Compound & Space group & System & Method & Remark & Result \\
\hline
C2 Ge1 Hf4 Si1 & P-6m2, No. 187 & neutral vacancy on the Hf sublattice (site 2 of 2), simulation box of 32 atoms & r2SCAN & - & density of states within about 0.4 eV of the Fermi level 0.285 states/eV per atom \\
Al2 Pt5 Y1 & I4/mmm, No. 139 & (100) surface plane, 8.1 Å slab & r2SCAN+SOC & doubtful: it includes the strain energy of another functional's geometry & surface energy 1.83 J/m2 \\
Au1 Pd8 Sn2 & P-1, No. 2 & Ga substitutional on Sn, 1 out of 6 & r2SCAN & - & density of states within about 0.4 eV of the Fermi level 0.440 states/eV per atom \\
As2 Ba1 & Pc, No. 7 & P substitutional on As (site 4 of 6), 1 out of 24 & SevenNet-l3i5 (machine-learned potential) & - & substitution energy -0.09 eV \\
Fe4 Mo1 & I4/m, No. 87 & (101) surface plane, 7.9 Å slab & EAM (force field) & - & surface energy 1.94 J/m2 \\
Hf3 S9 Te1 Zr2 & Cm, No. 8 & 2D sheet, 1L & rVV10 & - & calculated band gap 0.19 eV \\
Ru3 V2 Zr1 & P4/mmm, No. 123 & - & HSE06 & doubtful: it includes the strain energy of another functional's geometry & formation energy -0.51 eV/atom \\
Ga1 N1 Ti3 & P4/mbm, No. 127 & (100) surface plane, 5.7 Å slab & PBEsol & - & surface energy 2.38 J/m2 \\